Simulation summary

the reaction SiF2I2* → SiFI2* + F* on Si/Ti-terminated Ti5Si3(0001) | r2SCAN+rVV10//rev-vdW-DF2 (remark: the same calculation in rev-vdW-DF2 missed its lab check; run without spin, with rev-vdW-DF2's change with spin added; the program warned about an electronic state; the barrier may be too low, as DFT didn't follow the whole path; it probably has a faster way to split) | transition-state energy relative to the gas-phase reactant -2.45 eV
gas-phase dissociative electron attachment e⁻ + PMe2(NEtMe) → PMe2 + NEtMe⁻ | B2GP-PLYP-D3(BJ)//ωB97X-D3(BJ) (remark: not checked against measurements) | 0 K thermochemical limit for the reaction 2.32 eV
wurtzite Al0.67Sc0.33N(0001) capacitor with short-circuited Mo(110) electrodes, 8 cation planes thick, ordered alloy with zigzag chains of the rarer cation, bcc Mo strained to fit the film, single domain, with Ga in place of all the outermost cations at its top interface, polarized toward the top interface | PBEsol with a finer k-mesh on r2SCAN+rVV10 geometries (remark: the same calculation in HSE06 missed its lab check) | electron Schottky barrier height with polarization pointing away from the interface 0.72 eV | n-type Schottky barrier with polarisation pointing towards the interface 1.70 eV | hole SBH at the interface on the tail side of the polarization vector 2.13 eV | Φp (P pointing toward the interface) 1.15 eV
Cl adatom on N-precovered, Si-terminated CoSi2(111) (5.4 N/nm²), periodic surface cell of 1.12 square nanometres | rev-vdW-DF2 (remark: the surface itself rearranges; the layer rearranges into a lower form than its reference; may include a further rebuilding of the surface; the layer is metastable) | shortest Cl–Si bond length between adsorbate and surface 2.10 Å